| Formula | Case | Theory | Remark | log10 of the equilibrium fractional coverage of the molecular (non-dissociated) precursor state at 250 °C, ignoring its reactions |
|---|---|---|---|---|
| a-Ta2O5 with a surface OH coverage of 4.7 per nm² | tricarbonyl(trimethylenemethane)ruthenium adsorbed, 1.27 nm² cell, gas at 10 Pa | transition-state theory on ωB97M-V//r²SCAN+rVV10 | not checked against measurements; one patch of a glass that a learned potential made; the slab has a lower form | -4.4 |
| clean ruthenium (0001) surface | HfCl4 adsorbed on a full inhibitor layer of hexanethiol (bound by HexSH → C6H13S* + ½ H2; 5.7 per nm²), 1.57 nm² cell, gas at 10 Pa | transition-state theory on rev-vdW-DF2//r²SCAN+rVV10 | not checked against measurements; with estimated vibrations | -11.0 |
| amorphous SiO2 with 4.1 OH per nm² | p-toluidine adsorbed, 1.45 nm² cell, gas at 10 Pa | transition-state theory on HSE06-D3(BJ)//r²SCAN+rVV10 | not checked against measurements; one patch of a glass that a learned potential made; the slab has a lower form | -2.9 |
| a-Si3N4 with an areal density of 4.3 per nm² for NH2 and 4.3 per nm² for NH | (2,4-dimethylpentadienyl)(ethylcyclopentadienyl)ruthenium adsorbed on a full inhibitor layer of acetylacetone (enol) (bound by Hacac + NH2* → C5H7O2* + NH3; 3.4 per nm²), 1.16 nm² cell, gas at 10 Pa | transition-state theory on HSE06-D3(BJ)//r²SCAN+rVV10 | not checked against measurements; one patch of a glass that a learned potential made; the slab has a lower form; with estimated vibrations | -8.6 |
| unpassivated a-Al2O3 slab without adsorbates | MoOCl4 adsorbed, 1.11 nm² cell, gas at 10 Pa | transition-state theory on HSE06-D3(BJ)//r²SCAN+rVV10 | not checked against measurements; one patch of a glass that a learned potential made; the adsorbed molecule has a nearly broken bond | 0.0 |
| clean copper (111) surface | tetraisopropoxohafnium adsorbed on a full inhibitor layer of aniline (bound by aniline → C6H6N* + ½ H2; 5.4 per nm²), less one molecule per cell,, 1.48 nm² cell, gas at 10 Pa | transition-state theory on optB88-vdW//r²SCAN+rVV10 | not checked against measurements; with estimated vibrations | -5.4 |
| clean tungsten (110) surface | (benzene)(1,3-cyclohexadiene)ruthenium adsorbed, 1.13 nm² cell, gas at 10 Pa | transition-state theory on optB88-vdW//r²SCAN+rVV10 | not checked against measurements; crowded by its periodic images; the adsorbed molecule has a nearly broken bond | 0.0 |
| clean molybdenum (110) surface | bis(ethylcyclopentadienyl)ruthenium adsorbed on a full inhibitor layer of acetic acid (bound by AcOH → C2H3O* + O* + ½ H2; 3.9 per nm²), less one molecule per cell,, 1.54 nm² cell, gas at 10 Pa | transition-state theory on r²SCAN+rVV10 | not checked against measurements; with estimated vibrations | -3.6 |
| a-HfO2 with a surface OH coverage of 6.7 per nm² | methylsilane adsorbed, 1.19 nm² cell, gas at 10 Pa | transition-state theory on HSE06-D3(BJ)//r²SCAN+rVV10 | not checked against measurements; one patch of a glass that a learned potential made | -5.1 |
| bare TiN(100) | bis(ethylbenzene)molybdenum adsorbed on a full inhibitor layer of butanethiol (bound by BuSH → C4H9S* + ½ H2; 5.6 per nm²), less one molecule per cell,, 1.78 nm² cell, gas at 10 Pa | transition-state theory on rev-vdW-DF2//r²SCAN+rVV10 | not checked against measurements; a structure isn't fully relaxed; its electronic state is in doubt; the reference layer relaxed to a lower form; with estimated vibrations | -9.2 |